First-principles data

formula; case; theory; remark; net Ru growth per cycle (200 °C) [atoms/nm²]; net Ru growth per cycle (300 °C) [atoms/nm²]; net Ru growth per cycle (400 °C) [atoms/nm²]
thermal Ru ALD on Ru(0001) using CpRu(CO)2Me and (CH3)2NNH2; doses: 10 Pa for 2 s then 100 Pa for 10 s, with 5 s purges; a mean-field microkinetic model on RPBE//rev-vdW-DF2 (worse than guessing on published processes); "this model missed its lab check; the model has no sink for the precursor's carbon, so any that stays limits growth; no growth of Ru, with solid C favoured; that may be false, as this functional puts deposition too far uphill"; 0.00; 0.00; 0.030